Nb3Mo3Al2 (space group R32) by DFT-r2SCAN (remark: metallic, and in good metals electrons carry most of the heat) => carrier thermal conductivity at 300 K according to the Wiedemann–Franz law 6.2 W/(m·K), Pugh's ratio B/G 2.15, longitudinal wave velocity 6.37 km/s, v_t 3.41 km/s, v_m 3.81 km/s, Debye temp. 448 K, minimum lattice thermal conductivity 1.1 W/(m·K)
Zr2TaIn (space group P4/mmm) by DFT-r2SCAN (remark: metallic, and in good metals electrons carry most of the heat) => PBEsol Wiedemann-Franz electronic thermal conductivity κ_el at 300 K 15 W/(m·K), Pugh's ratio B/G 2.74, longitudinal wave velocity 4.28 km/s, v_t 2.12 km/s, v_m 2.38 km/s, Debye temp. 255 K, minimum lattice thermal conductivity 0.62 W/(m·K)
PtAuSn4 (space group P4/mmm) by DFT-r2SCAN (remark: metallic, and in good metals electrons carry most of the heat) => carrier thermal conductivity at 300 K according to the Wiedemann–Franz law 34 W/(m·K), Pugh's ratio B/G 7.50, longitudinal wave velocity 3.20 km/s, v_t 1.08 km/s, v_m 1.22 km/s, Debye temp. 126 K, minimum lattice thermal conductivity 0.36 W/(m·K)
orthorhombic MnCoSi (space group Pnma) by DFT-r2SCAN (remark: metallic, and in good metals electrons carry most of the heat) => PBEsol Wiedemann-Franz electronic thermal conductivity κ_el at 300 K 13 W/(m·K), Pugh's ratio B/G 1.80, longitudinal wave velocity 6.67 km/s, v_t 3.77 km/s, v_m 4.19 km/s, Debye temp. 545 K, minimum lattice thermal conductivity 1.5 W/(m·K)
LaAg5 (space group F-43m) by DFT-r2SCAN (remark: metallic, and in good metals electrons carry most of the heat) => carrier thermal conductivity at 300 K according to the Wiedemann–Franz law 19 W/(m·K), Pugh's ratio B/G 3.74, longitudinal wave velocity 3.57 km/s, v_t 1.58 km/s, v_m 1.79 km/s, Debye temp. 194 K, minimum lattice thermal conductivity 0.50 W/(m·K)
TiZnGaAl (space group Pmmm) by DFT-r2SCAN (remark: metallic, and in good metals electrons carry most of the heat) => carrier thermal conductivity at 300 K according to the Wiedemann–Franz law 100 W/(m·K), Pugh's ratio B/G 1.39, longitudinal wave velocity 6.29 km/s, v_t 3.81 km/s, v_m 4.21 km/s, Debye temp. 509 K, minimum lattice thermal conductivity 1.3 W/(m·K)
LaIrGe (space group I41md) by DFT-r2SCAN (remark: metallic, and in good metals electrons carry most of the heat) => carrier thermal conductivity at 300 K according to the Wiedemann–Franz law 8.6 W/(m·K), Pugh's ratio B/G 4.13, longitudinal wave velocity 3.93 km/s, v_t 1.68 km/s, v_m 1.90 km/s, Debye temp. 200 K, minimum lattice thermal conductivity 0.51 W/(m·K)
Ti6Ga2P (space group P-62m) by DFT-r2SCAN (remark: metallic, and in good metals electrons carry most of the heat) => carrier thermal conductivity at 300 K according to the Wiedemann–Franz law 18 W/(m·K), Pugh's ratio B/G 1.68, longitudinal wave velocity 6.85 km/s, v_t 3.94 km/s, v_m 4.38 km/s, Debye temp. 519 K, minimum lattice thermal conductivity 1.3 W/(m·K)